B2GP-PLYP-D3(BJ)//ωB97X-D3(BJ) predicts that gaseous Mo(NtBu)H2 (name: (tert-butylimido)dihydridomolybdenum) (remark: not checked against measurements; spin-contaminated) has a vertical IE of 8.34 eV, an adiabatic ionization potential of 6.64 eV, an EA_v of 0.76 eV and an anion VDE of 1.76 eV.

transition-state theory on rev-vdW-DF2//r²SCAN+rVV10 gives the reaction O-H* + MoCl5 → O-MoCl4* + HCl at a full inhibitor layer of 3-hexyne (bound by hexyne + H* → C6H11*; 2.7 per nm²), less one molecule per cell, on amorphous MoO3 with an OH density of 4.1 nm⁻², as a model of native Mo oxide (surface cell area 1.46 nm², p = 10 Pa) (remark: not checked against measurements; from a constrained structure, not a true saddle; one patch of a glass that a learned potential made; the constraint may raise the top; the products lie above the transition state; with estimated vibrations) a log10 of the net turnover frequency in s⁻¹ at 250 °C, neglecting competing reactions of 1.2, a log10 of the net turnover frequency in s⁻¹ at 400 °C, neglecting competing reactions of 1.2 and a log10 of the net turnover frequency in s⁻¹ at 550 °C, neglecting competing reactions of 1.0.

a collision-limit estimate on ωB97M-V//PBE0-D3(BJ) predicts that the gas-phase reaction Hf(SiMe3)Cl3 → HfCl3 + SiMe3 (remark: not checked against measurements) has a log10(k∞,max/s⁻¹) at 200 °C of -9.5, a log10(k∞,max/s⁻¹) at 300 °C of -4.5 and a log10(k∞,max/s⁻¹) at 400 °C of -1.0.

r²SCAN+rVV10 gives a free-standing (011) film of 8 cation layers cut from polar orthorhombic (Pca21) Hf0.5Zr0.5O2 (polar axis c, Hf and Zr in alternate planes, with 1 × (3 O replaced by 2 N) on each face per 37 Å² cell) (remark: not checked against measurements) an average Bader charge per cation in cation layer 7 from the P+ surface of 2.57 e and an average Bader charge per cation in cation layer 8 from the P+ surface of 2.52 e.

HSE predicts that a Sn substitutional in cubic diamond (C) (ground-state structure at each charge state q) has a ΔE^f (q = 0, hydrostatic, ΔV/V_0 = -1.5%) of 736 meV, a ΔE^f (q = 0, hydrostatic, ΔV/V_0 = +1.5%) of -719 meV, a strain-induced shift in formation energy under -2% in-plane biaxial strain on (001), charge state q = 0 of 1740 meV, a strain-induced shift in formation energy under +2% in-plane biaxial strain on (001), charge state q = 0 of -1674 meV, a formation energy change ΔE_form of the defect in charge state 0 (uniaxial stress ∥ [110], -1% strain) of 424 meV and a formation energy change ΔE_form of the defect in charge state 0 (uniaxial stress ∥ [110], +1% strain) of -421 meV.

RPBE//rev-vdW-DF2 predicts that the RhH(PF3)3 adsorbate on Rh(111) (remark: the same calculation in rev-vdW-DF2 missed its lab check) has a formation energy w.r.t. Rh(s) + HF(g) + PH3(g) + H2(g) of -4.96 eV.

PBEsol (partly with r²SCAN force constants) + T-matrix and Boltzmann transport gives Ge replacing C in 4H-CSi (4H phase, C h site, +2 charge state with 2 unpaired electrons, 1×10²⁰ defects per cm³, without scattering by free carriers, at 300 K in the relaxation time approximation) (remark: the same calculation in r2SCAN missed its lab check on dopants that give free carriers; the defect's scattering is probably a little low; leaves out scattering by the defect's spin or reorientation; rough, as its electronic state depends on the k-points; the force constants are rough; sensitive to a small gap between the defect's levels) a phonon frequency at 50% cumulative lattice thermal conductivity of 3.7 THz and a MFP at the 50% point of the phonon thermal conductivity accumulation function of 83 nm.

LDA gives m-ZrO2 (space group P21/c) with uncompensated oxygen vacancies at 1.56% of oxygen sites (in-plane lattice fixed to that of the (001)-oriented polar phase under 0% biaxial strain, own lowest-energy orientation, Zr32O63 supercell) (remark: not checked against measurements) a one third of the trace of the static dielectric tensor at fixed strain of 19.6, a zero-frequency out-of-plane permittivity, strain-clamped, with the long axis along the film normal and an in-plane twofold axis of 16.0, a one third of the trace of the optical dielectric tensor of 5.57, a smallest principal component of the clamped static dielectric tensor of 15.8, a middle principal static relative permittivity at fixed strain of 20.8 and a largest eigenvalue of the static dielectric tensor at fixed strain of 22.2.

PBEsol on rescaled r²SCAN geometries gives a freestanding 1.79 nm thick membrane with (100) surface orientation, made of Cu [Fm-3m] (at 300 K, for charge transport in the [001] direction in a slab of 10 atomic planes) (remark: not checked against measurements) a Sharvin conductance per width G_Sh/W at a Fermi-level offset of -0.2 eV of 23.4 G₀/nm, a Sharvin conductance per width G_Sh/W at a Fermi-level offset of -0.1 eV of 24.0 G₀/nm, a Sharvin conductance per width G_Sh/W at a Fermi-level offset of +0.1 eV of 25.5 G₀/nm and a Sharvin conductance per width G_Sh/W at a Fermi-level offset of +0.2 eV of 25.7 G₀/nm.

GGA-PBEsol gives interstitial As in CaF2 [Fm-3m] (in the lowest form on its migration path) (remark: a rival form or path lies close; not checked against measurements) a V_rel (q = -1, E_F = VBM) of 37.2 Å³ and a relaxation volume for q = -1, E_F at the CBM of 26.4 Å³.

r²SCAN+rVV10//rev-vdW-DF2 predicts that CH3N(CH3)CH2CH2NCH2 adsorbed on the Ni/Si termination of NiSi(111) (remark: the same calculation in rev-vdW-DF2 missed its lab check) has a binding energy to the surface (negative if bound) of -3.23 eV and an energy of formation from CH4(g), NH3(g) and H2(g) of 3.75 eV.

HSE06 on r²SCAN geometries predicts that an O atom (bonded to 1 In and 3 Zn at 1.96 to 2.17 Å) in non-crystalline In–Ga–Zn oxide with [In]:[Ga]:[Zn] = 5:1:6 (quenched sample no. 2, free of defects) (remark: such values missed their lab check; a learned potential made the glass) has a ¹⁷O C_Q of -1.21 MHz.